Simulation summary

DFT-LDA predicts that a neutral N vacancy in zinc-blende GaN (F-43m) (32-atom cell, Ga-rich) (remark: doubtful: it includes the strain energy of another functional's geometry) has a defect formation enthalpy ΔHf of 2.82 eV.

PET-OMAD-S+D3(BJ) (machine-learned potential) predicts that a neutral Se vacancy (site 6 of 6) in Cd3HgZnSe5 (Cm) (40-atom cell, from the pure elements) has a defect formation enthalpy ΔHf of 1.50 eV.

DFT-LDA predicts that a neutral Sn vacancy in SnGeSb2Te5 (Cm) (36-atom cell, from the pure elements) (remark: doubtful: it includes the strain energy of another functional's geometry) has a defect formation enthalpy ΔHf of 1.58 eV.

GGA-PBEsol gives a neutral Ta vacancy in TaNb3C4 (P-6m2) (32-atom cell, from the pure elements) a defect formation enthalpy ΔHf of 5.00 eV.

PET-OMAD-S (machine-learned potential) predicts that a neutral Zn vacancy in CuZnS2 (P-4m2) (32-atom cell, from the pure elements) has a defect formation enthalpy ΔHf of 3.27 eV.

BLYP gives the neutral nitrogen vacancy (next to 5 Ti and 1 Zr) in N3Ti2Zr (I4/mmm, No. 139) (pure-element reservoirs, 30-atom supercell) (remark: doubtful: it includes the strain energy of another functional's geometry) a defect formation enthalpy ΔHf of 3.23 eV.

PET-OMat-S (machine-learned potential) predicts that the neutral zinc vacancy in zincblende SZn (32-atom simulation cell, Zn-rich chemical potentials) has a defect formation enthalpy ΔHf of 4.20 eV.

LAK gives the neutral oxygen vacancy (next to 1 Ga and 3 In) in ordered InGa0.5Al0.5O3 (P-6m2, No. 187) (pure-element reservoirs, 30-atom supercell) (remark: doubtful: it includes the strain energy of another functional's geometry) a defect formation enthalpy ΔHf of 5.08 eV.

GGA-PBEsol gives the neutral gallium vacancy in ordered In0.5Ga0.5Sb (Cm, No. 8) (pure-element reservoirs, 36-atom supercell) (remark: doubtful) a defect formation enthalpy ΔHf of 0.50 eV.

MACE-MPA-0 (machine-learned potential) gives a neutral tin antisite on the selenium site (next to 3 Nb) in NbS2Se2Sn (P3m1, No. 156) (pure-element reservoirs, 24-atom supercell) (remark: doubtful: it includes the strain energy of another functional's geometry) a defect formation enthalpy ΔHf of 1.56 eV.

DFT-LDA gives a neutral Ga-on-Se antisite in a sheet of GaSe (36-atom cell, Ga-rich) (remark: doubtful: it includes the strain energy of another functional's geometry) a defect formation enthalpy ΔHf of 1.90 eV.

r2SCAN+SOC gives the neutral tantalum vacancy in CTaW (P3m1, No. 156) (pure-element reservoirs, 27-atom supercell) (remark: doubtful: it includes the strain energy of another functional's geometry) a defect formation enthalpy ΔHf of 4.04 eV.

PBEsol+D3 predicts that the neutral indium vacancy (next to 1 As and 3 Sb) in ordered In0.6Ga0.4As0.6Sb0.4 (Cm, No. 8) (pure-element reservoirs, 30-atom supercell) (remark: doubtful: it includes the strain energy of another functional's geometry) has a defect formation enthalpy ΔHf of 1.82 eV.

MACE-MPA-0+D3(BJ) (machine-learned potential) predicts that a neutral arsenic antisite on the aluminum site (site 2 of 2) in Al2As5BIn2 (P1, No. 1) (pure-element reservoirs, 30-atom supercell) has a defect formation enthalpy ΔHf of 1.61 eV.

GGA-PBEsol predicts that the neutral ruthenium vacancy in AlRu (R-3m, No. 166) (biaxially strained by -1.5% in the (111) plane, supercell of 32 atoms, ruthenium-rich) has a defect formation enthalpy ΔHf of 1.60 eV.

rev-vdW-DF2 predicts that the neutral germanium vacancy (next to 3 Co and 6 Ti) in Co3Ge2SiTi3 (P3, No. 143) (pure-element reservoirs, 27-atom supercell) (remark: doubtful: it includes the strain energy of another functional's geometry) has a defect formation enthalpy ΔHf of 2.72 eV.

r²SCAN gives neutral interstitial carbon in CHf3N2 (P2_1/m, No. 11) (pure-element reservoirs, 24-atom supercell) a defect formation enthalpy ΔHf of 4.30 eV.

DFT-LDA predicts that a neutral carbon interstitial in Al6TiW (P4/mmm, No. 123) (pure-element reservoirs, 32-atom supercell) (remark: doubtful: it includes the strain energy of another functional's geometry) has a defect formation enthalpy ΔHf of 0.84 eV.

GGA-PBE gives a neutral Se-on-S antisite in a sheet of Ga2SeS (48-atom cell, from the pure elements) a defect formation enthalpy ΔHf of 0.10 eV.

PET-MAD-S 1.6 (machine-learned potential) gives a neutral Sb-on-As antisite in CuAu-ordered Ga2AsSb (P-4m2) (32-atom cell, from the pure elements) a defect formation enthalpy ΔHf of 0.36 eV.

r²SCAN gives the neutral oxygen vacancy (next to 1 Si and 2 Sn) in ordered Sn0.5Si0.5O2 (Cmmm, No. 65) (in-plane biaxial strain of +2%, (001)-oriented ({001} in the tetragonal setting), supercell size 24 atoms, elemental reference states) (remark: doubtful: it includes the strain energy of another functional's geometry) a defect formation enthalpy ΔHf of 4.03 eV.

GGA-PBE predicts that neutral interstitial indium in Ag2In3 (P-3m1, No. 164) (30-atom simulation cell, In-rich chemical potentials) (remark: doubtful: it includes the strain energy of another functional's geometry) has a defect formation enthalpy ΔHf of 0.33 eV.

PET-OMat-S+D3(BJ) (machine-learned potential) gives the neutral sulfur vacancy (site 2 of 5) in HfS5SeSn2 (P3m1, No. 156) (pure-element reservoirs, 36-atom supercell) a defect formation enthalpy ΔHf of 1.89 eV.

DFT-LDA predicts that a neutral silicon antisite on the tin site in ordered Si0.5Ge0.25Sn0.25 (P-4m2, No. 115) (pure-element reservoirs, 32-atom supercell) has a defect formation enthalpy ΔHf of -0.27 eV.